Simulation summary

calcium carbide (CaC2) [I4/mmm] by G₀W₀@r2SCAN -> calculated electronic energy gap Eg in the G0W0 approximation 3.53 eV